DFT results

intermetallic Hf2Ni2Bi3 (space group R3m, No. 160); r2SCAN meta-GGA; calculated bandgap 0.00 eV
BaAu2O4 (space group I41/a); r2SCAN meta-GGA; high-frequency dielectric constant ε_∞ (r2SCAN) 5.84
Bi2Sn2Te5 (bismuth tin telluride) (space group P-3m1, No. 164); HSE06 hybrid DFT; calculated smallest direct band-gap energy E_g,dir 0.81 eV
cesium fluoride (CsF) (space group P6_3/mmc, No. 194), temperature: 300; PET-OMAD, anharmonic (SCPH) (on a structure that the potential relaxed and DFT didn't); minimum static SCPH frequency in the supercell at 300 K with a machine-learning interatomic potential 15 cm⁻¹; lowest cell-doubling ω_static (SCPH, 300 K, MLIP) 15 cm⁻¹; anharmonicity measure σ^A at 300 K (SCPH, MLIP) 0.44; vibrational free energy at 300 K from SCPH with a machine-learned potential -64.6 meV per atom; minimum T with no imaginary phonon modes (SCPH + MLIP) 0.0 K